First-principles data

crystal, space group, case, functional, net spin magnetisation per cell [Bohr magnetons], max. atomic spin moment m_s [Bohr magnetons]
cubic magnesium peroxide, -, "Lu dopant on a Mg site (Lu_{Mg}), 1 in 16", mBJ, 1, 0.102
K3BiAs6Se12, "P-3, no. 147", "neutral interstitial H atom (H_{i}), 44-atom cell", r2SCAN+D3(BJ)-ATM, 1, 0.226
LiIrF6, "R-3, no. 148", "Na dopant on a Li site (Na_{Li}), 1 in 4", r2SCAN, 8, 1.061
thortveitite-type yttrium disilicate, -, "Nb dopant on a Si site (Nb_{Si}), 1 in 6", AM05, 0.999, 0.629